Calculated properties

When hexagonal La2O3 (P-3m1) (+1% uniaxial strain along [0001]) is calculated with r²SCAN+D3(BJ) (remark: doubtful), the directional harmonic mean hole mass ⟨1/mh*⟩⁻¹ is 1.843 m_e.
We ran GGA-PBEsol on GaAl3P4 (Cc) and found that its directional harmonic mean hole mass ⟨1/mh*⟩⁻¹ is 0.304 m_e.
When Pb3ZrTi2O9 (Pm) (biaxial ε∥ = +1.2%, (001) plane) is calculated with GGA-PBE, the directional harmonic mean hole mass ⟨1/mh*⟩⁻¹ is 0.519 m_e.
When Sn2SSe (Pmn2_1) ((010) in-plane biaxial strain of +3%, no out-of-plane cell relaxation) is calculated with rev-vdW-DF2, the directional harmonic mean hole mass ⟨1/mh*⟩⁻¹ is 0.377 m_e, the ΔE vs. the undeformed cell is 11.49 meV/atom and the mean biaxial stress (tension positive) is 2.224 GPa.
We ran GFN1-xTB (tight binding) on a sheet of Zr2S3Se (remark: doubtful) and found that its directional harmonic mean hole mass ⟨1/mh*⟩⁻¹ is 3.625 m_e.
When CdZnIn4O8 (F-43m) is calculated with GGA-PBE (remark: doubtful), the directional harmonic mean hole mass ⟨1/mh*⟩⁻¹ is 3.734 m_e.
When cubic SrTiO3 (Pm-3m) is calculated with optB88-vdW (remark: doubtful), the directional harmonic mean hole mass ⟨1/mh*⟩⁻¹ is 1.157 m_e.
We ran r²SCAN on Zr2N2S (P6_3/mmc) (shear strain of +1.5% between the [1-100] and [11-20] directions) and found that its directional harmonic mean hole mass ⟨1/mh*⟩⁻¹ is 0.480 m_e, its ΔE vs. the undeformed cell is 0.672 meV/atom and its shearing stress (τ) is 0.988 GPa.
We ran GGA-PBEsol on 21R-SiC (R3m) (+0.75% uniaxial strain along [0001]) and found that its directional harmonic mean hole mass ⟨1/mh*⟩⁻¹ is 0.706 m_e, its ΔE vs. the undeformed cell is 0.945 meV/atom and its σ (uniaxial, tension positive) is 3.960 GPa. Experimentally, unstrained SiC (phase not stated) has a hole mass of 1 m_e (mean value).
We ran GGA-PBEsol on YAlN2 (P3m1) and found that its directional harmonic mean hole mass ⟨1/mh*⟩⁻¹ is 0.419 m_e.
When TaNbO5 (Pmm2) is calculated with r²SCAN, the directional harmonic mean hole mass ⟨1/mh*⟩⁻¹ is 1.992 m_e.
We ran GGA-PBEsol on MgCd5Se3Te3 (P3m1) and found that its directional harmonic mean hole mass ⟨1/mh*⟩⁻¹ is 0.184 m_e, its isotropic shear modulus μ (Hill approximation) is 13.86 GPa, its isotropic Young's modulus in the Voigt–Reuss–Hill (VRH) scheme is 37.65 GPa, its elastic tensor component C11 is 64.67 GPa and its elastic tensor component C12 is 37.36 GPa.
We ran WC on MgCdZnO3 (P3m1) (remark: doubtful) and found that its directional harmonic mean hole mass ⟨1/mh*⟩⁻¹ is 1.098 m_e.
When In2Ga2AlP5 (R3m) (at 1.5 GPa) is calculated with GGA-PBE, the directional harmonic mean hole mass ⟨1/mh*⟩⁻¹ is 0.215 m_e.
We ran GGA-PBEsol on InBAl2As4 (Pm) (-1.6% strain applied along the [100] axis) and found that its directional harmonic mean hole mass ⟨1/mh*⟩⁻¹ is 0.173 m_e.
When GeSiN2O (P2_1) ((100) in-plane biaxial strain of +3%, no out-of-plane cell relaxation) is calculated with GGA-PBE, the directional harmonic mean hole mass ⟨1/mh*⟩⁻¹ is 3.889 m_e, the ΔE vs. the undeformed cell is 19.23 meV/atom and the mean biaxial stress (tension positive) is 7.890 GPa.
We ran vdW-DF2 on Ag2PbO2 (C2/c) (remark: doubtful) and found that its directional harmonic mean hole mass ⟨1/mh*⟩⁻¹ is 1.179 m_e.
When KNbO3 (P4mm) is calculated with r²SCAN (remark: doubtful), the directional harmonic mean hole mass ⟨1/mh*⟩⁻¹ is 1.496 m_e.
When MgZnO2 (Cm) (uniaxially strained by +2.4% along [010], zero transverse strain) is calculated with GGA-PBEsol (remark: doubtful), the directional harmonic mean hole mass ⟨1/mh*⟩⁻¹ is 0.880 m_e.
When Sc2InGaO6 (P-6m2) is calculated with GGA-PBEsol, the directional harmonic mean hole mass ⟨1/mh*⟩⁻¹ is 1.183 m_e.
We ran MS2 on AsSbSe2Te (R3m) and found that its directional harmonic mean hole mass ⟨1/mh*⟩⁻¹ is 0.115 m_e.
We ran RPBE on Ga3Al3P5As (P3m1) ((0001) in-plane biaxial strain of +1%, no out-of-plane cell relaxation) and found that its directional harmonic mean hole mass ⟨1/mh*⟩⁻¹ is 0.310 m_e, its ΔE vs. the undeformed cell is 2.396 meV/atom and its mean biaxial stress (tension positive) is 1.770 GPa.
We ran GGA-PBE on Mg2ZrTiO6 (P4/mmm) (remark: doubtful) and found that its directional harmonic mean hole mass ⟨1/mh*⟩⁻¹ is 1.955 m_e.
When Sn5Ge3O8 (P4mm) (ordering with P4mm symmetry, 50% of pairs unlike) is calculated with rVV10, the directional harmonic mean hole mass ⟨1/mh*⟩⁻¹ is 2.689 m_e and the ΔE relative to the Cm configuration is 0.492 meV/atom.
When theta-Al2O3 (biaxial ε∥ = -1.5%, (001) plane) is calculated with GGA-PBEsol (remark: doubtful), the directional harmonic mean hole mass ⟨1/mh*⟩⁻¹ is 4.097 m_e.
We ran GGA-PBE on Pb5S2Se2Te (I4mm) and found that its directional harmonic mean hole mass ⟨1/mh*⟩⁻¹ is 0.191 m_e.
When Cd4S3Se (R3m) ((0001) in-plane biaxial strain of +2%, no out-of-plane cell relaxation) is calculated with PBE+D3(BJ), the directional harmonic mean hole mass ⟨1/mh*⟩⁻¹ is 0.294 m_e.
When t-ZrO2 is calculated with LDA (remark: doubtful), the directional harmonic mean hole mass ⟨1/mh*⟩⁻¹ is 1.159 m_e.
We ran LDA on Zn4S3Se (Pm) (uniaxially strained by +1.5% along [001], zero transverse strain) and found that its directional harmonic mean hole mass ⟨1/mh*⟩⁻¹ is 0.390 m_e, its ΔE vs. the undeformed cell is 1.745 meV/atom and its σ (uniaxial, tension positive) is 1.913 GPa.
We ran rVV10 on BiTeF (P63mc) and found that its directional harmonic mean hole mass ⟨1/mh*⟩⁻¹ is 0.411 m_e.
We ran GGA-PBEsol on Cd2WMoO8 (P2) (+2.4% strain applied along the [001] axis) (remark: doubtful) and found that its directional harmonic mean hole mass ⟨1/mh*⟩⁻¹ is 1.656 m_e.
We ran LDA on InAlS3 (R32) and found that its directional harmonic mean hole mass ⟨1/mh*⟩⁻¹ is 0.632 m_e, its isotropic shear modulus μ (Hill approximation) is 38.44 GPa, its isotropic Young's modulus in the Voigt–Reuss–Hill (VRH) scheme is 101.7 GPa, its elastic tensor component C11 is 157.9 GPa and its elastic tensor component C12 is 80.12 GPa.